DFT results

r2SCAN gives brittle cleavage parallel to the (111) crystallographic plane of TiO2 (P42/mnm, #136) (rutile-type structure, a corrugated cut whose sides interlock by 0.24 Å, with O outermost on both sides) (remark: not checked against measurements; this cut was chosen for its relaxed work, and a flat one may break fewer bonds) a maximum traction under rigid separation of 40.4 GPa and an opening displacement at peak traction of 0.52 Å. RPBE on rescaled r²SCAN geometries gives cleavage on the (110) plane of TaN (Fm-3m) (cut between atomic planes 1.55 Å apart, with Ta and N outermost on both sides) (remark: not checked against measurements; in r2SCAN the structure is unstable, or nearly so, even before it's strained) an ideal cleavage strength (rigid separation, estimated at the opening where the r2SCAN stress peaks) of 33.1 GPa. RPBE on rescaled r²SCAN geometries gives brittle cleavage parallel to the (110) crystallographic plane of VN (Fm-3m, #225) (cut between atomic planes 1.45 Å apart, with V and N outermost on both sides) (remark: not checked against measurements; may be of another magnetic state; in r2SCAN the structure is unstable, or nearly so, even before it's strained) an ideal cleavage strength (rigid separation, estimated at the opening where the r2SCAN stress peaks) of 34.9 GPa.